{"formula": "S at a Σ = 13 (431)[-111] symmetric tilt GB in body-centred cubic Mo", "case": "one impurity atom per 1.01 nm²", "xc": "r²SCAN", "remark": "not checked against measurements", "free-surface segregation energy, ΔE_seg^FS, relative to substitutional solute in bulk Mo, for the lowest-energy site on either fracture surface (negative = segregation favored) [eV]": -4.70}